First-principles data

Crystal	Case	Theory	Electronic density of states near the Fermi level (within about 0.2 eV) [states/eV per atom]	Average Fermi velocity [10⁵ m/s]	Strain-induced change in total energy [meV per atom]	Stress along the uniaxial loading direction (positive for tension) [GPa]
hexagonal NbB2	+1.5% uniaxial deformation along [1-100]	RPBE	0.348	7.902	3.407	7.260